Calculated properties

Ni47Ge16As in I4/mmm was studied in r²SCAN, where its shear modulus of elasticity equals 91 GPa and its Young's modulus equals 238 GPa.